DFT results

Zn2Ga2O5 (I4/mmm) was studied in DFT (r2SCAN), where its density equals 5.42 g/cm³, its energy above competing phases equals 254 meV/atom and its cohesive energy equals 4.21 eV/atom.

Within r²SCAN+rVV10, the platinum gallium tantalum telluride PtGaTaTe5 (C2/m, #12) is found to have a calculated band gap of 0.20 eV.

Within PBEsol+DMFT at 600 K, paramagnetic, the barium niobium oxide Ba3Nb2O7 (I4/mmm, #139) is found to have a mass enhancement by DMFT of 1.28, an electronic heat capacity coefficient γ by DMFT, per formula unit of 9.6 mJ/(mol K²), an instantaneous local moment by DMFT of 1.49 μB, a lasting local moment by DMFT of 0.21 μB and a paramagnet's gap by DMFT of 0.0 eV.

Within hybrid DFT (HSE06), LuMg(NO3)5 (P1, #1) is found to have a formation energy of -0.90 eV/atom.

the vanadium molybdenum oxide V2MoO4 (Cc, #9) was studied in r²SCAN+U (remark: the magnetic order is undecided), where its magnetic moment equals 0.00 μB/atom.

Within r²SCAN+rVV10, Ag2BiIO6 (R3, #146) is found to have a formation energy of -0.55 eV/atom.

Mn2HTeBr (C2, #5) was studied in hybrid DFT (HSE06), where its calculated least direct gap equals 2.68 eV.

Within DFT (r2SCAN), the gallium silicide Ga3Si5 (P-3m1, #164) (NSP calculation) is found to have a calculated band gap of 0.00 eV.

Within DFT (r2SCAN), the (113) facet of intermetallic ZrRh4Ir (P4/mmm, #123) is found to have a surface energy of 2.28 J/m2.

intermetallic NiCu6Sn (P4/nmm, #129) was studied in DFT (r2SCAN), where its volume equals 12.5 Å³/atom.

the iron molybdenum oxide Fe2MoO6 (R3m, #160) was studied in DFT (r2SCAN), where its density equals 4.14 g/cm³, its energy above competing phases equals 99 meV/atom and its cohesive energy equals 5.32 eV/atom.

the yttrium platinum silicide Y2Pt3Si (P21/c, #14) was studied in DFT (r2SCAN), where its volume equals 19.2 Å³/atom.